1. LaCu3Al2 (space group Cmmm): r²SCAN density 6.30 g/cm³, energy above competing phases -6 meV/atom, cohesive energy 4.20 eV/atom, states at Fermi level 0.42 per eV per atom
2. Sr2Zn3O5 (space group Immm): HSE complexity factor of the electrons in HSE06 1, electron mass in HSE06, in the lightest direction 0.33 mₑ, electron mass in HSE06, in the heaviest direction 0.38 mₑ, least vertical distance from the electrons' band to the next, near its edge, in HSE06 2.56 eV, assured complexity factor of the electrons in HSE06 1, assured density-of-states mass of the electrons in HSE06 0.34 mₑ